Calculated properties

[r2SCAN+rVV10] (2×1) phase of H-capped Si(001), reaction SnCl2(g) + H* → SnHCl2* (insertion in a surface bond) at a surface Si atom, 2.36 nm² supercell: TS bond length of the new Sn-Si bond = 2.64 Å, TS bond length of the new Sn-H bond = 1.89 Å, TS bond length of the scissile Si-H bond = 2.03 Å, lower limit for the imaginary reaction-coordinate frequency of the activated complex = 315 cm^-1